{"compound": "the aqueous cleavage of the Ga-O bond of Ga(OH)2(H2O)-OZn(OH)(H2O)2 (a cluster model of an oxide of In, Ga, Zn or Sn, such as IGZO or ITO) by HF", "system": "3 further explicit waters, etchant at 1 mol/L, a path on which the metal first binds the new group", "method": "ωB97M-V/C-PCM//B3LYP-D4", "remark": "this method missed its lab check; includes the metal's uptake of water; the metal may hold too few waters; forms with a further bridge, which can be much lower, were left out", "Gibbs free energy of association of the separated reactants into the reactant complex at 25 °C [kJ/mol]": -48.2, "ΔG_TS1 relative to the sum of the isolated reactants (Ga–F bond making, T = 25 °C) [kJ/mol]": -20.7, "ΔG(separated reactants → intermediate) at 25 °C, with the bond still intact and a new ligand other than water on the metal [kJ/mol]": -36.5, "ΔG of TS2 vs. separated reactants (Ga–O cleavage, 25 °C) [kJ/mol]": -13.6}
{"compound": "aqueous SiF₃-SiH₃ + H2O reaction assisted by NH₃ (Si–Si cleavage in a cluster model of silicon)", "system": "1 M etchant, 3 more waters treated explicitly, associative channel", "method": "ωB97M-V/C-PCM//B3LYP-D4", "remark": "this method missed its lab check", "Gibbs free energy of association of the separated reactants into the reactant complex at 25 °C [kJ/mol]": 23.6, "Gibbs free energy of the first transition state (Si-O bond formation and 2 H transfers) relative to the separated reactants at 25 °C [kJ/mol]": 33.2, "Gibbs energy change from the separated reactants to the first intermediate (adduct) at 25 °C [kJ/mol]": -26.0, "free energy of the Si–Si cleavage transition state TS2 at 25 °C relative to the reactants at infinite separation [kJ/mol]": 47.9, "Gibbs free energy change at 25 °C from the separated reactants to the second intermediate, with the bond broken and a new group bonded to the central atom [kJ/mol]": 38.1, "G(TS3, 2 H transfers) − ΣG(isolated reactants) at 25 °C [kJ/mol]": 35.3}
{"compound": "HF-mediated Si–O bond hydrolysis in Si(OSiH₃)₃–OH (SiO₂ cluster model) in water", "system": "1 M etchant, 3 more waters treated explicitly, associative channel", "method": "ωB97M-V/C-PCM//B3LYP-D4", "remark": "this method missed its lab check", "Gibbs free energy of association of the separated reactants into the reactant complex at 25 °C [kJ/mol]": 28.7, "Gibbs free energy of the first transition state (Si-O bond formation and 3 H transfers) relative to the separated reactants at 25 °C [kJ/mol]": 89.6, "free energy ΔG of the reaction intermediate referenced to infinitely separated reactants (adduct, 25 °C) [kJ/mol]": 64.0, "ΔG of TS2 vs. separated reactants (Si–O cleavage, 25 °C) [kJ/mol]": 66.0, "Gibbs free energy of the product complex relative to the separated reactants at 25 °C [kJ/mol]": 31.2}
{"compound": "aqueous cleavage of the Si-O bond of Si(CH3)2-O in the ring Si(CH3)2O(SiH2O) (a cluster model of a low-k organosilicate) by water", "system": "3 additional explicit water molecules, pure water, associative mechanism", "method": "r2SCAN-D4/SMD//B3LYP-D4", "remark": "this method missed its lab check", "Gibbs free energy of association of the separated reactants into the reactant complex at 25 °C [kJ/mol]": 23.8, "ΔG_TS1 relative to the sum of the isolated reactants (Si–O bond making, T = 25 °C) [kJ/mol]": 31.0, "free energy ΔG of the reaction intermediate referenced to infinitely separated reactants (adduct, 25 °C) [kJ/mol]": 24.8, "ΔG of TS2 vs. separated reactants (Si–O cleavage, 25 °C) [kJ/mol]": 45.9, "Gibbs free energy of the product complex relative to the separated reactants at 25 °C [kJ/mol]": -86.5}